Na4TiTeSe3 (P21) by r2SCAN+rVV10 => density 3.60 g/cm³, energy above competing phases 19 meV/atom, cohesive energy 3.48 eV/atom